Computed values

bare Cu(111) versus α-cristobalite SiO2(101) with 4.9 NH2 per nm², initial uptake of (cyclopentadienyl)tris(dimethylamido)hafnium with no inhibitor, precursor at 10 Pa; transition-state theory on rev-vdW-DF2//r²SCAN+rVV10 (no better than guessing on published processes) (remark: this method missed its lab check on sticking probabilities; first steps on ideal surfaces, not a film's selectivity; the slab has a lower form; this approach missed its lab check on selectivity; uptake on Cu(111) may be too high); log10 of the uptake rate on Cu(111) over that on aminated cristobalite (150 °C) 4.7; log10 of the uptake rate on Cu(111) over that on aminated cristobalite (250 °C) 4.1; log10 of the uptake rate on Cu(111) over that on aminated cristobalite (350 °C) 3.7